Computed values

monoclinic HfTi<sub>5</sub>N<sub>5</sub>(201) slab (C2/m, monoclinic) by r2SCAN -> surface formation energy 2.09 J/m^2
HfZrO4 (Cmmm), (110) surface by r2SCAN -> surface formation energy 1.41 J/m^2
wurtzite ZnO (P63mc), (21-30) surface by r2SCAN -> surface formation energy 1.17 J/m^2
orthorhombic NaBaPd(001) slab (Pnma, orthorhombic) by r2SCAN -> surface formation energy 0.40 J/m^2
hexagonal iridium monoboride(11-20) slab (P-6m2, hexagonal) by r2SCAN -> surface formation energy 2.28 J/m^2
pyrochlore lutetium dititanate(111) slab by r2SCAN (remark: may be polar) -> surface formation energy 1.54 J/m^2
orthorhombic Y<sub>3</sub>Zr<sub>2</sub>Sn<sub>2</sub>Ge(001) slab (Cmcm, orthorhombic) by r2SCAN -> surface formation energy 1.30 J/m^2
orthorhombic C2A(101) slab (Pmna, orthorhombic) by r2SCAN (remark: perhaps lowered by a distortion) -> surface formation energy 1.87 J/m^2
SnHgAg2Te2Se2 (20-1) (C2, monoclinic) by r²SCAN+rVV10 (remark: perhaps lowered by a distortion) -> surface formation energy 0.37 J/m^2
monoclinic magnesium metavanadate(111) slab (C2/m, monoclinic) by r2SCAN -> surface formation energy 0.58 J/m^2
Na2MgSiTe4 (I-4), (100) surface by r²SCAN+rVV10 -> surface formation energy 0.38 J/m^2
tetragonal ThNi<sub>2</sub>Si<sub>2</sub>C(001) slab (I4/mmm, tetragonal), no spin by r2SCAN -> surface formation energy 1.82 J/m^2